Computed values

crystal & space group & case & functional & remark & maximum zone-center phonon frequency (no LO-TO splitting) [1/cm] \\
\hline
AgAlSe2 & P3m1 & -1.5% uniaxial strain along [1-100] & HSE06 & without LO-TO splitting & 372 \\
Al$_{2}$La$_{6}$O & Fm$\bar{3}$m & uniaxial [110] strain of +1.5% & HSE06 & without LO-TO splitting & 304 \\
Ag$_{3}$Au$_{2}$ & R$\bar{3}$m & - & EAM (force field) & without LO-TO splitting & 156 \\
As$_{2}$SiTi$_{3}$Zr$_{3}$ & P$\bar{6}$2m & - & SevenNet-0 (machine-learned potential) & without LO-TO splitting & 337 \\